DFT results

MgZr$_{3}$Ti$_{2}$(110) (No. 123), 6.4 Å film / r2SCAN+SOC (remark: doubtful: it includes the strain energy of another functional's geometry) / E$_{surf}$: 1.6 J m⁻²
monoclinic iron(III) arsenate(010), 12.2 Å film / SevenNet-l3i5 (machine-learned potential) (remark: not the ground state) / E$_{surf}$: 0.6 J m⁻²
CdHg2SeO6 (P-1), (001) surface, 13.9 Å film / DFT-PBEsol / E$_{surf}$: 0.2 J m⁻²
Sr$_{4}$SnP(101) (No. 123), 17.4 Å film / HSE12 (remark: doubtful: it includes the strain energy of another functional's geometry) / E$_{surf}$: 0.4 J m⁻²